First-principles data

C17H18N2S2 (P-1) by hybrid DFT (HSE06) => theoretical Eg^dir 4.22 eV, theoretical band gap with SOC 4.17 eV
Rb2Re3S6 (C2/c) by hybrid DFT (HSE06) => theoretical Eg^dir 2.22 eV, theoretical band gap with SOC 2.16 eV, theoretical lowest direct energy gap with spin–orbit effects 2.16 eV